First-principles data

Calculations on a (10-10) slab of hexagonal FeCo3Ni3 [#176] (11.3 Å film) with MACE-MPA-0 (machine-learned potential) yield a surface energy σ of 2.6 J/m2. Calculations on a (010) slab of monoclinic RuIr2Co [#8] (4.0 Å film) with DFT (PBEsol) yield a surface energy σ of 3.3 J/m2. Calculations on the (010) surface of AgTlS [Pnma] (4.3 Å film) with DFT-LDA (remark: doubtful: it includes the strain energy of another functional's geometry) yield a surface energy σ of 0.4 J/m2. Calculations on a (11-20) slab of trigonal HfZrAsP [#164] (3.7 Å film) with rev-vdW-DF2 (remark: doubtful: it includes the strain energy of another functional's geometry) yield a surface energy σ of 1.5 J/m2. Calculations on a (001) slab of cubic YFeF6 [#225] (8.2 Å film) with HSE06 hybrid DFT yield a surface energy σ of 0.6 J/m2. Calculations on the (110) surface of HfTiAg2 [P4mm] (7.1 Å film) with HSE06 hybrid DFT (remark: doubtful: it includes the strain energy of another functional's geometry) yield a surface energy σ of 1.8 J/m2. With rMS-RPBEl, we obtain for a (110) slab of tetragonal La3AuZn2 [#123] (10.5 Å film) (remark: doubtful: it includes the strain energy of another functional's geometry) a surface energy σ of 0.8 J/m2. With HSE06 hybrid DFT, we obtain for a (110) slab of cubic MgRh2In [#225] (8.9 Å film) (remark: doubtful: it includes the strain energy of another functional's geometry) a surface energy σ of 1.7 J/m2. Calculations on a (010) slab of monoclinic LaBiO2Se [#11] (6.1 Å film) with HSEsol+SOC (remark: doubtful: it includes the strain energy of another functional's geometry) yield a surface energy σ of 0.7 J/m2. With r2SCAN meta-GGA, we obtain for the (010) surface of SrPtCuAl5 [Imm2] (14.6 Å film) a surface energy σ of 1.3 J/m2. Calculations on a (100) slab of tetragonal TiIrAl2 [#119] (5.8 Å film) with r2SCAN meta-GGA yield a surface energy σ of 2.0 J/m2. With HSE06 hybrid DFT, we obtain for a (110) slab of orthorhombic AuCu3 [#47] (4.3 Å film) (remark: doubtful: it includes the strain energy of another functional's geometry) a surface energy σ of 1.1 J/m2. With SevenNet-l3i5 (machine-learned potential), we obtain for a (10-11) slab of hexagonal LaV6Sn6 [#191] (8.4 Å film) a surface energy σ of 1.2 J/m2. With HSE06 hybrid DFT, we obtain for a (11-20) slab of hexagonal ScAuIn [#187] (11.6 Å film) (remark: doubtful: it includes the strain energy of another functional's geometry) a surface energy σ of 1.2 J/m2. Calculations on a (100) slab of tetragonal Nb2In5 [#127] (15.0 Å film) with HSE12s+SOC (remark: doubtful: it includes the strain energy of another functional's geometry) yield a surface energy σ of 1.5 J/m2. Calculations on a (10-10) slab of hexagonal Nb2Cu3Al [#194] (8.5 Å film) with HSE12s (remark: doubtful: it includes the strain energy of another functional's geometry) yield a surface energy σ of 2.0 J/m2.